1. TiN (Fm-3m), V on Ti's site: PBEsol on r2SCAN geometries local magnetic moment on V 0 Bohr magnetons